Calculated properties

Compound, Symmetry, expt., Functional, Remark, Result
B2 CoFe, Pm-3m, "ordered moment 3.05 μB (ordered CsCl type, for Fe, approximate)", PW91, -, DOS within ~0.2 eV of EF 0.716 states/eV per atom; mean Fermi speed 3.878 10⁵ m/s; degree of spin polarisation around EF -55.81 %; maximum local spin moment 2.781 μ_B
Ta3VC4, C2/m, -, DFT (PBEsol), -, DOS within ~0.2 eV of EF 0.425 states/eV per atom
CsCl-type IrAl, -, -, vdW-DF-cx, doubtful, DOS within ~0.2 eV of EF 0.242 states/eV per atom
NbVNi6, C2/m, -, DFT (PBE), -, DOS within ~0.2 eV of EF 0.533 states/eV per atom